{"compound": "ordered AlAs0.5Sb0.5", "space_group": "Pmc21, orthorhombic", "system": "(010) face, 14.4 Å thick film", "method": "optB88-vdW", "electron affinity [eV]": 4.02}
{"compound": "Bi2InS4I", "space_group": "C2/m, monoclinic", "method": "DFT-LDA", "hole mass (harmonic mean over directions) [m_e]": 0.761}
{"compound": "Mg6CuGa2", "space_group": "P-62m, hexagonal", "system": "neutral v_Ga defect, 27-atom cell, chemical potentials of the pure elements", "method": "PET-MAD-S 1.6 (machine-learned potential)", "formation energy [eV]": 1.07}
{"compound": "chalcopyrite-type CuPN2", "system": "Cr_P defect, substituted fraction x = 1/8", "method": "HSE06 hybrid DFT", "remark": "doubtful", "largest spin moment on one atom [μB]": 1.488}
{"compound": "ZnCdGe2O6", "space_group": "R3, rhombohedral", "method": "HSE06@PBE", "calculated band gap [eV]": 3.00}
{"compound": "PtN2O2", "space_group": "R-3m", "system": "Ni substituting for Pt, 1 in 7", "method": "rVV10", "substitution energy [eV]": -0.46}
{"compound": "SrGaP", "space_group": "Pnma, orthorhombic", "system": "(110) face, 7.7 Å thick film", "method": "PBEsol+D3", "remark": "doubtful: it includes the strain energy of another functional's geometry", "surface energy [J/m²]": 1.06}
{"compound": "Cr2Rh3Zn", "space_group": "P4/mmm, tetragonal", "method": "optB86b-vdW", "remark": "doubtful: it includes the strain energy of another functional's geometry", "formation energy [eV per atom]": -0.07}
{"compound": "Rb4Hg2O", "space_group": "C2/m", "method": "DFT (PBEsol)", "volume [Å³ per atom]": 37.5}
{"compound": "ZrPt2Si2", "space_group": "P4/nmm, tetragonal", "system": "neutral Zr_Pt defect (5-fold site), 40-atom cell, chemical potentials of the pure elements", "method": "HSE06 hybrid DFT", "remark": "doubtful: it includes the strain energy of another functional's geometry", "formation energy [eV]": 3.92}
{"compound": "Mn3Ge", "space_group": "Pm-3m", "system": "Au substituting for Ge, 1 in 8", "method": "DFT (PBEsol)", "substitution energy [eV]": 1.51}
{"compound": "ordered Ba0.25Ca0.75Se", "space_group": "Imma, orthorhombic", "method": "SOGGA", "volume [Å³ per atom]": 27.9}
{"compound": "Ta8Ir", "space_group": "I4/mmm", "method": "PET-OMAD-S (machine-learned potential)", "volume [Å³ per atom]": 17.2}
{"compound": "SrY2Sn9", "space_group": "P4/mmm", "system": "Sc substituting for Y, 1 in 4", "method": "rev-vdW-DF2", "density of states within about 0.4 eV of the Fermi level [states/eV per atom]": 0.495}
{"compound": "NiAl5", "space_group": "P4/mmm, tetragonal", "system": "(110) face, 3.9 Å thick film", "method": "HISS", "remark": "doubtful", "density of states within about 0.2 eV of the Fermi level [states/eV per atom]": 0.312}
{"compound": "TiTa2Ge6", "space_group": "C222, orthorhombic", "system": "(001) face, 20.2 Å thick film", "method": "HSE06 hybrid DFT", "calculated band gap [eV]": 0.00}
{"compound": "AgSbSe", "space_group": "Pnma, orthorhombic", "method": "HSE06 hybrid DFT", "onset of strong absorption (10 per μm) [eV]": 1.319, "reflectance at 589 nm [%]": 33.10, "refractive index at 589 nm": 3.465, "extinction coefficient at 589 nm": 0.883, "refractive index at 193 nm": 1.940, "extinction coefficient at 193 nm": 1.556}
{"compound": "Zr2Pt3PdSi4", "space_group": "P-4m2, tetragonal", "method": "r2SCAN+SOC", "remark": "doubtful: the average over energy may be far from the value at the Fermi level itself, and can even change the other way", "density of states within about 0.4 eV of the Fermi level [states/eV per atom]": 0.361}
{"compound": "LiNbO3-type ZnTiO3", "space_group": "R3c, rhombohedral", "system": "Na_Zn defect, substituted fraction x = 1/8", "method": "HSE06 hybrid DFT", "calculated widest gap near the Fermi level [eV]": 4.467, "calculated gap between filled and empty levels [eV]": 0.000, "lab value": "undoped ZnTiO3 (R-3): band gap = 3.06 eV"}
{"compound": "TiWNi2Si2", "space_group": "P21/m, monoclinic", "method": "DFT-LDA", "remark": "doubtful: it includes the strain energy of another functional's geometry", "formation energy [eV per atom]": -0.68}
{"compound": "CoPSe", "space_group": "Pbca, orthorhombic", "system": "(001) face, 11.1 Å thick film", "method": "DFT (PBEsol)", "surface energy [J/m²]": 0.82}
{"compound": "Mo2S2SeTe", "space_group": "Cm", "system": "sheet, 2 layers", "method": "HSE06+D3", "remark": "doubtful", "ionization potential [eV]": 6.04}
{"compound": "ZrSi2O6", "space_group": "C2/c, monoclinic", "system": "S_O defect (site 3 of 3), substituted fraction x = 1/24", "method": "HSE06 hybrid DFT", "substitution energy [eV]": 4.19}
{"compound": "Ta3TeSe5", "space_group": "Cm, monoclinic", "method": "r2SCAN+D3(BJ)", "density [g/cm³]": 8.604, "mean distance to the nearest neighbour [Å]": 2.566, "lattice constant a [Å]": 14.02, "lattice constant b [Å]": 3.490, "lattice constant c [Å]": 8.967, "β of the conventional cell [°]": 110.5}
{"compound": "Ca2Rh", "space_group": "Fm-3m, cubic", "system": "(111) face, 7.9 Å thick film", "method": "r2SCAN meta-GGA", "density of states within about 0.2 eV of the Fermi level [states/eV per atom]": 0.801}
{"compound": "SrAu11Cu", "space_group": "P-1, triclinic", "system": "neutral v_Au defect (next to 10 Au), 26-atom supercell", "method": "DFT (PBEsol)", "density of states within about 0.4 eV of the Fermi level [states/eV per atom]": 0.277}
{"compound": "BaSr2Ca3", "space_group": "P4/mmm", "method": "DFT (PBEsol)", "bulk modulus [GPa]": 14}
{"compound": "Ag2GeSSe2", "space_group": "Cmc21, orthorhombic", "system": "(100) face, 18.2 Å thick film", "method": "HISS", "calculated smallest direct gap [eV]": 1.913}
{"compound": "Rh2CuGe", "space_group": "Fm-3m", "method": "r2SCAN+rVV10", "density of states within about 0.4 eV of the Fermi level [states/eV per atom]": 0.400}
{"compound": "Hf6Sn2Ge", "space_group": "P-62m, hexagonal", "system": "(10-10) face, 13.1 Å thick film", "method": "DFT (PBEsol)", "surface energy [J/m²]": 1.99}
{"compound": "Ti2SiSb3", "space_group": "P-4m2", "method": "HISS+SOC", "density of states within about 0.4 eV of the Fermi level [states/eV per atom]": 0.292}
{"compound": "YPt2Sn", "system": "film, in (10-10) orientation,, ≈12 Å thick, Pt → Pd substitution at the outermost Pt sites", "method": "optPBE-vdW", "calculated band gap [eV]": 0.00}